Simulation summary

With rev-vdW-DF2, we obtain for the decomposition of SiHCl3* to SiHCl2* + Cl* over silicon-terminated TaSi2(10-12) with preadsorbed fluorine (15.7 atoms/nm²) (cell cross-section 1.53 nm^2) (remark: this method missed its lab check on clean surfaces' barriers; the surface itself rearranges; the layer rearranges into a lower form than its reference; the layer has a lower arrangement that the search missed; counts from the reactant's rearranged layer; the top may be too high, as its layer is in a higher form than the reactant's; the search may have missed a lower arrangement of the layer; may include a further rebuilding of the surface; further bonds break past the saddle) an activation barrier from the adsorbed reactant of 2.72 eV.
Calculations on the band of the antisymmetric Hf-O stretch of O bonded to two Al and Hf (mixed with the skeletal bend at Al bonded to six O; one mode per cell) at the reacting site before the step O-H* + (O)2HfCl2* → (O)3HfCl* + HCl (earlier: HfCl4 binds at O-H and loses Cl as HCl, then the grafted group loses Cl as HCl to another O-H) on hydroxylated α-Al2O3(0001) slab bearing 15.3 bridging OH per square nanometer of surface (supercell cross-section 1.4 nm²) with rev-vdW-DF2 yield a mean length of the stretching bonds of 1.928 Å.
Calculations on the ligand transfer F* + SiHCl(CH3)2 → H* + SiFCl(CH3)2, which hands H to a top In atom (originally bonded to 6 F) on InF3(01-12) (1.17 nm² cell) with transition-state theory on HSE06-D3(BJ)//r²SCAN+rVV10 (remark: r2SCAN+rVV10 missed its lab check on barriers; other bonds change too; the products lie above the transition state) yield a log10 of the rate of crossing the barrier in s⁻¹ (from the gas at 1 Torr, per free site, 150 °C) of 3.2, a log10 of the rate of crossing the barrier in s⁻¹ (from the gas at 1 Torr, per free site, 250 °C) of 2.7 and a log10 of the rate of crossing the barrier in s⁻¹ (from the gas at 1 Torr, per free site, 350 °C) of 2.3.
Calculations on the reaction Cu(hfac)(cod)* → Cu(hfac)* + cod* on Al-terminated θ-CuAl2(001) precovered with 3.8 CH3 per nm² (1.83 nm² cell, cod: 1,5-cyclooctadiene, hfac: hexafluoroacetylacetonate) with r²SCAN+rVV10//rev-vdW-DF2 (remark: the same calculation in rev-vdW-DF2 missed its lab check on clean surfaces' barriers; the saddle has no imaginary mode on a rigid slab; the surface itself rearranges; the search may have missed a lower arrangement of the layer; further bonds break past the saddle) yield an energy of the transition state relative to the gas-phase reactant of -2.62 eV.
Calculations on the reaction HfCpN* + H* → HfN* + CpH* on Hf/N-terminated HfN(100) with harmonic transition-state theory on optB88-vdW//rev-vdW-DF2 (remark: the same calculation in rev-vdW-DF2 missed its lab check on barriers; the saddle is only one stage's, and another may be higher; DFT didn't follow the whole path) yield a log10 of the forward rate constant in s⁻¹ (200 °C, per site at unit coverages) of -10.4, a log10 of the forward rate constant in s⁻¹ (300 °C, per site at unit coverages) of -6.4, a log10 of the forward rate constant in s⁻¹ (400 °C, per site at unit coverages) of -3.6 and a log10 of the backward rate constant in s⁻¹ (300 °C, per site at unit coverages) of 4.8.
With DD-r²SCAN, we obtain for Mn on the Al site (MnAl) in wurtzite aluminium nitride (overall spin moment 3 μB when the defect charge is +1, 4 μB when it is 0) a mass-weighted displacement ΔQ between the charge states (+1/0) of 1.00 amu^½ Å and a largest displacement of an atom between the charge states (+1/0) of 0.13 Å.
With optB88-vdW//rev-vdW-DF2, we obtain for the reaction Ni(dmap)2* → Ni(dmap)* + dmap* on Al/Ni-terminated NiAl(110) precovered with 21.9 Ni per nm² (1.64 nm² cell, dmap: 1-dimethylamino-2-propoxide) (remark: the same calculation in rev-vdW-DF2 missed its lab check on clean surfaces' barriers; the program warned about an electronic state; the clean surface was searched harder than the layer; DFT didn't follow the whole path; it binds differently on the clean surface; the clean surface's value is doubtful) an energy of the transition state less that on the clean surface, both relative to the gas of -1.17 eV.
With rev-vdW-DF2 on r²SCAN+rVV10 geometries, we obtain for the reaction Se-Se + H2 → Se-H + H-Se of one molecule with one Se-Se bond in a-As2Se3 (one selected 2.37 Å bond with a low TS, the attacked Se bonded to 1 Se and 1 As, the leaving Se bonded to 1 Se and 1 As at 86° to the bond) (remark: the same calculation in r2SCAN+rVV10 missed its lab check on reaction energies; a learned potential made the glass) a reaction energy (from the free gas and the empty glass, negative if favourable) of 0.16 eV.
With ωB97M-V//ωB97X-D3(BJ), we obtain for the gas-phase reaction Ta(OH)F4 + H2O → Ta(OH)2F3 + HF (remark: this method missed its lab check on activation energies; the saddle lies below the separated products) an activation enthalpy at 298 K (from separated reactants, singlet path) of 9.7 kJ/mol.
Calculations on SiH3(NMe2) adsorbed on bare monoclinic WO3(001) (coverage 0.92 per nm², reacted: its Si on 1 O, rearranged, and in the adsorbate 1 Si-H bond opened and 1 N-H bond formed) with r²SCAN+rVV10 (remark: not checked against measurements; electrons probably enter the slab's conduction band, so it's sensitive to the cell and method; other products may be lower) yield a reactive adsorption energy from the gas (negative if exothermic) of -3.01 eV.
Calculations on the reaction O-Mn(C5H5)* + H2O → O-Mn(OH)* + CpH (co-reactant's ligand exchange; following O-H* + MnCp2 → O-Mn(C5H5)* + CpH; the grafted Mn is bonded to one O and one OH of the surface) on α-cristobalite SiO2(101) with single silanols (one OH per surface Si) at 4.9 per nm² (periodic surface cell, 1.63 nm²) with transition-state theory on RPBE//r²SCAN+rVV10 (remark: r2SCAN+rVV10 missed its lab check on barriers; a lower path may exist; the reference surface isn't in its lowest form; the reference surface relaxed to a lower form) yield a log10 of the rate constant of crossing the barrier in s⁻¹ (from the adsorbed state, 300 °C) of 9.5.
With r²SCAN+rVV10, we obtain for Pca2₁ ZrO2 ((011) film, biaxial strain ε = +1%, uniform switching, tetragonal pathway) a mean travel of the anions relative to the cations of 0.558 Å and an effective charge of an anion over its travel of -1.96 e.
Calculations on Pt migration by the vacancy mechanism in RhAl (space group Pm-3m) (on Rh's site, paired with a vacancy of Rh) with r²SCAN yield a Bader charge of Pt (at the transition state) of -2.56 e, a magnetic moment of Pt (at the transition state) of 0 μB, a relaxation volume (at the transition state) of 4.5 Å³, a shortest Pt-Al distance (at the transition state) of 2.57 Å and a shortest Pt-Rh distance (at the transition state) of 2.95 Å.
With rev-vdW-DF2, we obtain for the elementary step PtI2* + * → PtI* + I* on Pt(111) (remark: this method missed its lab check) an activation barrier from the adsorbed reactant of 0.27 eV.
With r²SCAN ΔSCF, we obtain for the P-P pair (PSi–PSi) in disilicon dinitride oxide (space group Cmc21) (charge -2, atom: P with 1 O at 1.70 Å and 1 N at 1.83 Å, part of the defect) (remark: such values missed their lab check, which had only other elements) a core-level P 2p binding-energy shift (relative to P on Si's site at charge +1) of -7.49 eV, an initial-state part of the P 2p shift (relative to P on Si's site at charge +1) of -6.98 eV and a final-state (screening) part of the P 2p shift (relative to P on Si's site at charge +1) of -0.51 eV.
With HISS, we obtain for the O-H pair (O_i–H_i) in β-gallia (space group C2/m) (overall spin moment 0 μB when the defect charge is +1, 1 μB when it is 0) (remark: a lower electronic state was found; one charge is never the lowest (negative U); such values missed their lab check) a relaxation energy (charge +1, from the geometry of charge 0) of 3.84 eV.